Relaxed structures from a DFT study of the Zn vacancy at the threading edge (a-type) dislocation in ZnO (P63mc)

They can include metastable forms and reference structures, such as a clean host or a free molecule. Learned potentials proposed many of the starting structures, and made any amorphous part.

The defect in the dipole's cell (O340Zn339, charge -2), relaxed in r2SCAN:
679
Lattice="27.3351 0 0 1.646 28.0585 -0.0001 0 0 10.4225" pbc="T T T"
Zn 9.41 9.24 0.001
Zn 12.326 9.184 0.009
Zn 10.89 12.114 0.006
Zn 9.315 14.925 0.001
Zn 12.451 14.916 0.002
Zn 10.879 17.765 0.002
O 23.078 17.04 1.808
O 25.991 17.032 1.806
O 21.881 20.162 1.803
O 27.168 20.151 1.798
O 9.41 9.277 1.943
O 22.993 11.276 1.934
O 26.099 11.275 1.933
O 1.831 11.455 1.94
O 19.927 11.451 1.942
O 4.84 11.71 1.948
O 24.54 14.079 1.893
O 27.57 14.247 1.904
O 21.512 14.251 1.906
O 3.23 14.538 1.927
O 18.516 14.529 1.929
O 6.228 14.786 1.948
O 15.522 14.765 1.95
O 1.614 17.359 1.896
O 20.12 17.362 1.899
O 4.636 17.581 1.936
O 17.102 17.573 1.938
O 2.908 20.355 1.921
O 18.811 20.366 1.924
O 24.514 22.763 1.866
O 22.864 0.172 1.968
O 26.248 0.198 1.969
O 2.35 0.33 1.974
O 19.483 0.252 1.972
O 16.06 0.436 1.979
O 5.805 0.516 1.981
O 12.631 0.632 1.989
O 9.235 0.66 1.99
O 0.607 2.939 1.973
O 21.186 2.916 1.974
O 24.555 2.885 1.972
O 17.801 3.033 1.978
O 4.035 3.081 1.978
O 14.374 3.241 1.987
O 7.489 3.294 1.988
O 10.931 3.461 2.005
O 22.892 5.626 1.969
O 26.226 5.63 1.968
O 2.245 5.718 1.97
O 19.558 5.704 1.972
O 5.641 5.896 1.974
O 16.196 5.863 1.977
O 12.758 6.148 1.994
O 9.103 6.209 1.994
O 24.553 8.419 1.955
O 21.368 8.476 1.957
O 27.74 8.48 1.955
O 18.236 8.637 1.96
O 3.542 8.65 1.957
O 6.577 8.889 1.956
O 15.192 8.854 1.961
O 12.349 9.232 1.952
O 16.915 11.689 1.95
O 7.79 12.009 1.95
O 13.967 11.976 1.953
O 10.891 12.127 1.96
O 9.315 14.926 1.962
O 12.451 14.918 1.963
O 7.731 17.718 1.958
O 14.022 17.712 1.96
O 10.879 17.761 1.966
O 6.059 20.472 1.951
O 9.266 20.54 1.964
O 12.485 20.542 1.965
O 15.679 20.478 1.953
O 21.021 22.896 1.957
O 28.015 22.87 1.953
O 4.142 23.093 1.953
O 17.58 23.128 1.956
O 7.526 23.224 1.967
O 14.22 23.244 1.97
O 10.878 23.276 1.973
O 22.822 25.53 1.961
O 26.201 25.509 1.96
O 2.308 25.643 1.964
O 19.392 25.703 1.967
O 5.765 25.829 1.971
O 15.961 25.901 1.975
O 9.185 25.962 1.979
O 12.572 25.988 1.981
Zn 24.532 15.935 2.478
Zn 21.509 16.122 2.515
Zn 27.562 16.117 2.512
Zn 23.157 18.848 2.458
Zn 25.895 18.837 2.458
Zn 1.407 19.232 2.503
Zn 20.309 19.237 2.508
Zn 26.162 21.741 2.538
Zn 22.866 21.758 2.537
Zn 2.431 22.17 2.536
Zn 19.277 22.183 2.54
Zn 24.507 24.593 2.544
Zn 22.863 2.041 2.59
Zn 19.47 2.125 2.592
Zn 26.258 2.07 2.591
Zn 2.349 2.206 2.593
Zn 16.046 2.317 2.596
Zn 5.805 2.398 2.599
Zn 12.61 2.524 2.602
Zn 9.243 2.552 2.604
Zn 0.584 4.811 2.595
Zn 21.209 4.785 2.595
Zn 24.559 4.754 2.594
Zn 17.846 4.904 2.597
Zn 3.977 4.954 2.595
Zn 14.429 5.114 2.603
Zn 7.426 5.168 2.603
Zn 10.926 5.365 2.61
Zn 22.946 7.493 2.596
Zn 26.162 7.498 2.595
Zn 2.022 7.577 2.596
Zn 19.756 7.564 2.598
Zn 5.143 7.716 2.597
Zn 16.64 7.693 2.6
Zn 8.149 7.914 2.603
Zn 13.619 7.875 2.605
Zn 21.408 10.339 2.587
Zn 24.546 10.284 2.583
Zn 27.686 10.343 2.585
Zn 3.421 10.512 2.588
Zn 18.343 10.5 2.59
Zn 6.424 10.743 2.591
Zn 15.336 10.712 2.592
Zn 9.369 11.105 2.612
Zn 12.389 11.067 2.615
Zn 22.975 13.136 2.56
Zn 26.106 13.136 2.558
Zn 1.822 13.323 2.564
Zn 19.929 13.319 2.566
Zn 4.81 13.576 2.578
Zn 16.941 13.557 2.579
Zn 13.943 13.824 2.603
Zn 7.809 13.854 2.602
Zn 10.881 13.967 2.615
Zn 3.186 16.409 2.559
Zn 18.553 16.4 2.561
Zn 6.215 16.643 2.589
Zn 15.529 16.623 2.59
Zn 9.313 16.78 2.606
Zn 12.44 16.772 2.607
Zn 4.497 19.441 2.57
Zn 17.232 19.433 2.573
Zn 7.67 19.579 2.59
Zn 10.876 19.623 2.598
Zn 14.075 19.572 2.592
Zn 5.849 22.328 2.571
Zn 15.888 22.333 2.575
Zn 9.209 22.405 2.589
Zn 12.546 22.407 2.59
Zn 21.08 24.749 2.556
Zn 27.94 24.72 2.555
Zn 4.069 24.955 2.575
Zn 17.641 24.992 2.578
Zn 7.499 25.094 2.589
Zn 10.883 25.146 2.596
Zn 14.252 25.113 2.592
Zn 22.804 27.398 2.579
Zn 26.205 27.377 2.578
Zn 2.301 27.513 2.583
Zn 19.382 27.576 2.584
Zn 5.761 27.704 2.591
Zn 9.195 27.842 2.597
Zn 15.952 27.779 2.593
Zn 12.574 27.865 2.601
Zn 10.864 8.393 2.788
O 24.529 20.238 2.839
O 24.531 15.861 4.43
O 22.917 18.667 4.409
O 26.137 18.659 4.407
O 21.398 10.318 4.55
O 24.545 10.266 4.546
O 27.695 10.323 4.548
O 22.961 13.097 4.519
O 26.118 13.098 4.518
O 1.863 13.274 4.527
O 19.887 13.269 4.529
O 4.837 13.558 4.548
O 21.425 16.023 4.468
O 27.647 16.019 4.465
O 3.224 16.384 4.528
O 18.515 16.374 4.531
O 1.513 19.213 4.475
O 20.208 19.217 4.479
O 4.544 19.43 4.545
O 17.186 19.419 4.548
O 2.491 22.192 4.546
O 19.217 22.201 4.549
O 19.468 2.146 4.582
O 22.863 2.062 4.579
O 26.258 2.092 4.579
O 2.352 2.236 4.581
O 16.041 2.341 4.588
O 5.807 2.423 4.589
O 12.611 2.53 4.598
O 9.24 2.558 4.598
O 0.583 4.825 4.576
O 21.209 4.797 4.577
O 24.558 4.766 4.575
O 17.845 4.917 4.581
O 3.977 4.971 4.578
O 14.422 5.13 4.592
O 7.432 5.186 4.591
O 10.93 5.327 4.612
O 22.945 7.49 4.564
O 26.161 7.496 4.562
O 2.021 7.575 4.561
O 19.755 7.559 4.564
O 5.141 7.713 4.56
O 16.637 7.688 4.564
O 8.131 7.911 4.558
O 13.623 7.872 4.564
O 10.849 8.069 4.622
O 3.437 10.49 4.553
O 18.323 10.475 4.555
O 6.436 10.739 4.558
O 15.32 10.702 4.561
O 12.362 11.007 4.565
O 9.388 11.054 4.56
O 16.912 13.535 4.55
O 7.832 13.829 4.562
O 13.918 13.794 4.565
O 10.88 13.938 4.57
O 6.24 16.624 4.556
O 15.502 16.602 4.558
O 9.322 16.766 4.57
O 12.43 16.756 4.571
O 7.688 19.574 4.566
O 10.876 19.62 4.573
O 14.056 19.565 4.567
O 22.655 21.918 4.565
O 26.376 21.907 4.568
O 5.872 22.344 4.566
O 15.864 22.345 4.568
O 9.215 22.417 4.576
O 12.539 22.417 4.577
O 24.506 24.576 4.564
O 21.056 24.816 4.558
O 27.963 24.793 4.556
O 4.084 24.993 4.569
O 17.626 25.024 4.572
O 7.506 25.121 4.579
O 14.244 25.135 4.581
O 10.883 25.167 4.584
O 22.804 27.417 4.576
O 26.203 27.397 4.575
O 2.31 27.556 4.575
O 19.372 27.614 4.578
O 5.767 27.738 4.581
O 15.946 27.803 4.586
O 9.196 27.864 4.588
O 12.571 27.884 4.591
Zn 24.53 19.741 4.803
Zn 24.54 14.067 5.149
Zn 23.046 16.918 5.133
Zn 26.024 16.909 5.127
Zn 1.591 17.367 5.118
Zn 20.143 17.368 5.12
Zn 21.856 20.12 5.148
Zn 27.199 20.112 5.146
Zn 19.489 0.248 5.19
Zn 22.863 0.168 5.191
Zn 26.24 0.197 5.189
Zn 2.345 0.348 5.194
Zn 16.063 0.447 5.195
Zn 5.803 0.536 5.2
Zn 12.634 0.637 5.202
Zn 9.234 0.668 5.204
Zn 0.602 2.948 5.194
Zn 21.187 2.919 5.196
Zn 24.554 2.889 5.196
Zn 17.803 3.039 5.196
Zn 4.033 3.099 5.195
Zn 7.492 3.316 5.197
Zn 14.373 3.255 5.197
Zn 10.931 3.44 5.203
Zn 22.891 5.628 5.194
Zn 26.225 5.633 5.193
Zn 2.248 5.721 5.186
Zn 19.555 5.704 5.191
Zn 5.659 5.901 5.173
Zn 16.183 5.864 5.18
Zn 12.721 6.17 5.163
Zn 9.159 6.259 5.154
Zn 24.552 8.417 5.194
Zn 21.37 8.47 5.195
Zn 27.737 8.474 5.193
Zn 3.536 8.639 5.194
Zn 18.24 8.624 5.196
Zn 15.204 8.848 5.199
Zn 6.557 8.888 5.197
Zn 9.41 9.239 5.212
Zn 12.326 9.183 5.22
Zn 22.99 11.268 5.185
Zn 26.101 11.268 5.184
Zn 1.837 11.44 5.185
Zn 19.92 11.435 5.187
Zn 4.835 11.708 5.188
Zn 16.917 11.684 5.19
Zn 7.794 11.995 5.202
Zn 13.957 11.956 5.204
Zn 10.89 12.113 5.217
Zn 21.488 14.22 5.164
Zn 27.593 14.217 5.162
Zn 3.228 14.538 5.166
Zn 18.516 14.527 5.167
Zn 6.229 14.78 5.194
Zn 15.518 14.756 5.195
Zn 9.316 14.924 5.212
Zn 12.45 14.915 5.213
Zn 4.627 17.579 5.183
Zn 17.111 17.568 5.184
Zn 7.726 17.72 5.205
Zn 14.026 17.712 5.207
Zn 10.879 17.766 5.213
Zn 2.911 20.355 5.176
Zn 18.81 20.361 5.178
Zn 6.057 20.482 5.196
Zn 15.681 20.484 5.198
Zn 9.264 20.55 5.207
Zn 12.487 20.551 5.208
Zn 24.515 22.633 5.191
Zn 21.014 22.915 5.151
Zn 28.023 22.894 5.152
Zn 4.131 23.11 5.183
Zn 17.591 23.139 5.185
Zn 7.52 23.242 5.198
Zn 10.877 23.291 5.203
Zn 14.226 23.257 5.199
Zn 22.833 25.496 5.167
Zn 26.188 25.477 5.166
Zn 2.299 25.657 5.183
Zn 19.4 25.711 5.183
Zn 5.758 25.849 5.195
Zn 15.969 25.911 5.196
Zn 9.182 25.978 5.202
Zn 12.574 26 5.203
O 24.536 19.935 6.692
O 22.992 11.278 7.146
O 26.1 11.277 7.145
O 24.54 14.083 7.098
O 21.501 14.248 7.122
O 27.582 14.242 7.12
O 3.234 14.534 7.138
O 18.513 14.525 7.14
O 23.061 16.999 7.058
O 26.012 16.984 7.051
O 1.623 17.358 7.093
O 20.111 17.362 7.095
O 4.643 17.579 7.149
O 21.792 20.21 7.086
O 27.265 20.199 7.082
O 2.922 20.346 7.137
O 18.8 20.356 7.14
O 20.987 22.941 7.141
O 28.047 22.915 7.14
O 22.864 0.171 7.18
O 26.248 0.197 7.18
O 2.353 0.334 7.184
O 19.483 0.251 7.182
O 16.057 0.44 7.189
O 5.806 0.517 7.193
O 12.63 0.633 7.2
O 9.235 0.661 7.201
O 0.606 2.939 7.184
O 21.187 2.916 7.185
O 24.555 2.885 7.183
O 17.802 3.032 7.189
O 4.035 3.082 7.189
O 14.373 3.242 7.199
O 7.489 3.295 7.2
O 10.931 3.461 7.216
O 22.892 5.627 7.181
O 26.225 5.631 7.18
O 2.244 5.718 7.181
O 19.559 5.704 7.183
O 5.641 5.896 7.185
O 16.196 5.862 7.188
O 12.758 6.148 7.205
O 9.103 6.209 7.206
O 24.552 8.421 7.166
O 21.368 8.477 7.169
O 27.74 8.48 7.167
O 3.542 8.648 7.169
O 18.235 8.635 7.171
O 6.577 8.888 7.168
O 15.192 8.853 7.172
O 12.348 9.231 7.163
O 9.41 9.276 7.154
O 19.925 11.447 7.155
O 1.834 11.45 7.152
O 4.841 11.709 7.159
O 16.914 11.688 7.161
O 7.791 12.008 7.161
O 13.966 11.975 7.164
O 10.891 12.126 7.171
O 6.23 14.785 7.159
O 15.519 14.763 7.161
O 9.316 14.926 7.174
O 12.451 14.918 7.175
O 17.096 17.571 7.151
O 7.733 17.718 7.17
O 14.02 17.712 7.171
O 10.879 17.762 7.178
O 6.066 20.473 7.163
O 9.268 20.541 7.176
O 12.483 20.543 7.177
O 15.673 20.479 7.165
O 24.513 22.725 7.185
O 4.145 23.094 7.165
O 17.576 23.129 7.168
O 7.528 23.225 7.179
O 14.218 23.246 7.181
O 10.878 23.277 7.185
O 22.82 25.525 7.164
O 26.202 25.504 7.163
O 2.316 25.654 7.173
O 19.384 25.713 7.176
O 5.766 25.83 7.182
O 15.96 25.902 7.186
O 9.185 25.963 7.19
O 12.571 25.988 7.192
Zn 23.196 18.902 7.635
Zn 25.869 18.882 7.624
Zn 24.533 15.938 7.739
Zn 22.702 21.877 7.686
Zn 26.321 21.853 7.679
Zn 22.864 2.04 7.802
Zn 19.471 2.125 7.803
Zn 26.257 2.069 7.801
Zn 2.349 2.209 7.805
Zn 16.045 2.32 7.808
Zn 5.805 2.399 7.81
Zn 12.609 2.525 7.814
Zn 9.243 2.552 7.815
Zn 0.583 4.81 7.806
Zn 21.21 4.784 7.807
Zn 24.559 4.753 7.806
Zn 17.847 4.903 7.808
Zn 3.977 4.954 7.807
Zn 14.429 5.115 7.814
Zn 7.427 5.168 7.814
Zn 10.926 5.365 7.821
Zn 22.946 7.494 7.807
Zn 26.161 7.498 7.806
Zn 2.022 7.577 7.807
Zn 19.757 7.563 7.809
Zn 5.144 7.715 7.809
Zn 16.639 7.692 7.812
Zn 8.15 7.913 7.815
Zn 13.619 7.875 7.816
Zn 21.409 10.34 7.799
Zn 24.546 10.287 7.795
Zn 27.686 10.344 7.797
Zn 3.423 10.509 7.801
Zn 18.34 10.497 7.802
Zn 6.425 10.742 7.802
Zn 15.335 10.711 7.804
Zn 9.369 11.104 7.824
Zn 12.388 11.066 7.826
Zn 22.976 13.142 7.768
Zn 26.104 13.141 7.767
Zn 1.829 13.316 7.78
Zn 19.923 13.313 7.783
Zn 4.814 13.574 7.79
Zn 16.938 13.555 7.791
Zn 13.941 13.822 7.815
Zn 7.811 13.853 7.814
Zn 10.881 13.966 7.827
Zn 21.49 16.12 7.757
Zn 27.584 16.112 7.754
Zn 3.192 16.405 7.766
Zn 18.549 16.397 7.768
Zn 6.22 16.641 7.802
Zn 15.524 16.62 7.803
Zn 9.315 16.779 7.818
Zn 12.439 16.771 7.818
Zn 1.441 19.204 7.784
Zn 20.282 19.211 7.784
Zn 4.511 19.438 7.788
Zn 17.22 19.43 7.79
Zn 7.675 19.578 7.805
Zn 10.876 19.623 7.812
Zn 14.071 19.571 7.807
Zn 2.441 22.162 7.751
Zn 19.266 22.175 7.754
Zn 5.851 22.329 7.785
Zn 15.885 22.333 7.788
Zn 9.21 22.406 7.801
Zn 12.545 22.407 7.803
Zn 24.507 24.605 7.769
Zn 21.067 24.781 7.783
Zn 27.952 24.753 7.782
Zn 4.071 24.956 7.789
Zn 17.639 24.993 7.791
Zn 7.5 25.095 7.801
Zn 10.883 25.147 7.808
Zn 14.251 25.114 7.804
Zn 22.805 27.395 7.789
Zn 26.204 27.374 7.789
Zn 2.305 27.523 7.796
Zn 19.378 27.585 7.797
Zn 5.762 27.705 7.802
Zn 9.195 27.842 7.809
Zn 15.951 27.78 7.805
Zn 12.574 27.866 7.813
Zn 10.864 8.392 8
O 23.101 18.771 9.516
O 25.957 18.754 9.505
O 22.965 13.098 9.727
O 26.114 13.097 9.726
O 1.849 13.287 9.744
O 19.902 13.282 9.746
O 24.532 15.864 9.682
O 21.465 16.057 9.709
O 27.609 16.051 9.706
O 3.207 16.389 9.737
O 18.533 16.379 9.739
O 1.439 19.216 9.738
O 20.279 19.219 9.739
O 22.673 21.971 9.706
O 26.354 21.957 9.701
O 19.467 2.149 9.793
O 22.863 2.063 9.791
O 26.26 2.095 9.789
O 2.352 2.236 9.792
O 16.04 2.341 9.799
O 5.807 2.422 9.8
O 12.611 2.53 9.809
O 9.24 2.557 9.81
O 0.584 4.826 9.787
O 21.208 4.797 9.788
O 24.559 4.767 9.787
O 17.844 4.919 9.792
O 3.977 4.971 9.79
O 14.422 5.131 9.803
O 7.432 5.187 9.803
O 10.93 5.327 9.824
O 22.944 7.49 9.775
O 26.162 7.496 9.774
O 2.021 7.576 9.772
O 19.755 7.56 9.775
O 5.139 7.714 9.772
O 16.638 7.69 9.776
O 8.13 7.912 9.77
O 13.623 7.873 9.775
O 10.849 8.07 9.833
O 21.398 10.32 9.762
O 24.545 10.265 9.758
O 27.694 10.325 9.76
O 3.433 10.495 9.766
O 18.327 10.48 9.768
O 6.434 10.741 9.77
O 15.322 10.704 9.773
O 12.363 11.009 9.776
O 9.387 11.056 9.771
O 16.92 13.538 9.763
O 4.83 13.561 9.76
O 7.829 13.832 9.774
O 13.921 13.796 9.777
O 10.88 13.94 9.781
O 6.231 16.628 9.77
O 15.512 16.605 9.771
O 9.319 16.767 9.782
O 12.433 16.758 9.783
O 4.515 19.435 9.762
O 17.215 19.425 9.764
O 7.678 19.575 9.78
O 10.876 19.62 9.786
O 14.066 19.566 9.781
O 2.474 22.198 9.756
O 19.234 22.207 9.759
O 5.866 22.342 9.778
O 15.869 22.344 9.78
O 9.213 22.416 9.788
O 12.54 22.416 9.789
O 24.507 24.63 9.767
O 21.057 24.813 9.78
O 27.961 24.787 9.779
O 4.083 24.991 9.781
O 17.626 25.022 9.784
O 7.505 25.118 9.791
O 14.244 25.133 9.793
O 10.883 25.165 9.795
O 22.8 27.426 9.785
O 26.207 27.405 9.784
O 2.311 27.554 9.788
O 19.371 27.612 9.791
O 5.767 27.736 9.793
O 15.946 27.802 9.797
O 9.196 27.863 9.8
O 12.571 27.883 9.802
Zn 23.092 17.064 10.26
Zn 25.981 17.053 10.26
Zn 1.575 17.372 10.345
Zn 20.159 17.374 10.347
Zn 22.064 20.127 10.275
Zn 26.979 20.116 10.272
Zn 24.516 22.65 10.295
Zn 22.863 0.168 10.401
Zn 26.243 0.2 10.4
Zn 2.346 0.347 10.406
Zn 19.487 0.252 10.401
Zn 16.062 0.447 10.408
Zn 5.803 0.535 10.412
Zn 12.634 0.636 10.414
Zn 9.234 0.667 10.416
Zn 0.604 2.949 10.406
Zn 21.187 2.92 10.408
Zn 24.554 2.889 10.407
Zn 17.802 3.041 10.407
Zn 4.034 3.099 10.407
Zn 7.492 3.316 10.409
Zn 14.373 3.255 10.409
Zn 10.931 3.44 10.415
Zn 22.891 5.628 10.405
Zn 26.225 5.633 10.404
Zn 2.248 5.723 10.397
Zn 19.555 5.705 10.402
Zn 5.659 5.903 10.384
Zn 16.183 5.865 10.391
Zn 12.721 6.171 10.375
Zn 9.158 6.26 10.366
Zn 24.552 8.417 10.405
Zn 21.37 8.472 10.406
Zn 27.737 8.476 10.404
Zn 3.534 8.643 10.405
Zn 18.241 8.628 10.407
Zn 15.204 8.85 10.411
Zn 6.556 8.889 10.409
Zn 22.99 11.271 10.394
Zn 26.1 11.271 10.393
Zn 1.832 11.449 10.395
Zn 19.924 11.444 10.397
Zn 4.833 11.711 10.4
Zn 16.919 11.687 10.401
Zn 7.793 11.997 10.414
Zn 13.957 11.957 10.415
Zn 24.54 14.073 10.363
Zn 21.509 14.244 10.367
Zn 27.573 14.239 10.366
Zn 3.221 14.543 10.377
Zn 18.524 14.533 10.379
Zn 6.225 14.782 10.406
Zn 15.522 14.758 10.407
Zn 4.614 17.581 10.392
Zn 17.124 17.57 10.394
Zn 7.722 17.72 10.417
Zn 14.031 17.712 10.418
Zn 2.858 20.354 10.381
Zn 18.862 20.36 10.383
Zn 6.038 20.478 10.407
Zn 9.26 20.548 10.418
Zn 12.491 20.549 10.419
Zn 15.7 20.481 10.409
Zn 21.039 22.901 10.399
Zn 27.995 22.877 10.396
Zn 4.12 23.104 10.392
Zn 17.601 23.134 10.395
Zn 7.516 23.238 10.409
Zn 10.877 23.289 10.415
Zn 14.23 23.255 10.41
Zn 22.831 25.505 10.387
Zn 26.191 25.486 10.387
Zn 2.299 25.653 10.397
Zn 19.4 25.709 10.398
Zn 5.757 25.846 10.406
Zn 15.97 25.909 10.407
Zn 9.182 25.977 10.413
Zn 12.575 25.998 10.415
